At the r²SCAN level, ScV2 (I4/mmm) shows a bare conduction-electron plasma energy Ep of 3.21 eV, a lowest unscreened intraband plasma energy over electric-field directions of 2.86 eV, a lowest plasmon energy ħω_pl of 9.32 eV, an absorptance averaged over the solar spectrum in the opaque limit of 47 %, a visible light transmittance of a 10 nm film of 18 % and a hyperbolic bandwidth of 0.00 eV.

At the r²SCAN level, La₂MgIr₃As₄ (P4̄m2) shows a bare conduction-electron plasma energy Ep of 3.97 eV, a lowest unscreened intraband plasma energy over electric-field directions of 3.05 eV, a lowest plasmon energy ħω_pl of 16.64 eV, an absorptance averaged over the solar spectrum in the opaque limit of 50 %, a visible light transmittance of a 10 nm film of 39 % and a hyperbolic bandwidth of 0.00 eV.

According to r²SCAN, Y₆C₂NTe₃ (C2/m) has a bare conduction-electron plasma energy Ep of 2.69 eV, a lowest unscreened intraband plasma energy over electric-field directions of 1.76 eV, a lowest plasmon energy ħω_pl of 0.93 eV, a transparency window width above the plasmon energy of 0.32 eV, an absorptance averaged over the solar spectrum in the opaque limit of 67 % and a visible light transmittance of a 10 nm film of 43 %.

At the r²SCAN level, NaCl₃ (sodium trichloride) (Pm3̄n) shows a bare conduction-electron plasma energy Ep of 4.63 eV, a lowest plasmon energy ħω_pl of 3.36 eV, a transparency window width above the plasmon energy of 4.53 eV, a localised surface plasmon Q factor (−ε1/ε2) for 633 nm light of 3.5, an absorptance averaged over the solar spectrum in the opaque limit of 21 % and a visible light transmittance of a 10 nm film of 85 %.

At the r²SCAN level, LaRhAs (P6̄m2) shows a bare conduction-electron plasma energy Ep of 4.25 eV, a lowest unscreened intraband plasma energy over electric-field directions of 2.20 eV, a lowest plasmon energy ħω_pl of 13.34 eV, a localised surface plasmon Q factor (−ε1/ε2) for 633 nm light of 0.09, an absorptance averaged over the solar spectrum in the opaque limit of 48 % and a visible light transmittance of a 10 nm film of 34 %.

At the r²SCAN level, CuAg₂Au₉ (P4/mmm) shows a bare conduction-electron plasma energy Ep of 7.83 eV, a lowest unscreened intraband plasma energy over electric-field directions of 7.71 eV, a localised surface plasmon Q factor (−ε1/ε2) for 633 nm light of 4.0, an absorptance averaged over the solar spectrum in the opaque limit of 20 %, a visible light transmittance of a 10 nm film of 55 % and a hyperbolic bandwidth of 0.00 eV.

At the r²SCAN level, Ca₃Mg₇Ag₂ (R3̄m) shows a bare conduction-electron plasma energy Ep of 4.78 eV, a lowest unscreened intraband plasma energy over electric-field directions of 4.52 eV, a lowest plasmon energy ħω_pl of 9.30 eV, a localised surface plasmon Q factor (−ε1/ε2) for 633 nm light of 2.5, an absorptance averaged over the solar spectrum in the opaque limit of 19 % and a visible light transmittance of a 10 nm film of 47 %.

According to r²SCAN, BaLaMg4Pt2 (Amm2) has a bare conduction-electron plasma energy Ep of 3.14 eV, a lowest unscreened intraband plasma energy over electric-field directions of 2.35 eV, a lowest plasmon energy ħω_pl of 9.91 eV, a localised surface plasmon Q factor (−ε1/ε2) for 633 nm light of 0.24, an absorptance averaged over the solar spectrum in the opaque limit of 41 % and a visible light transmittance of a 10 nm film of 30 %.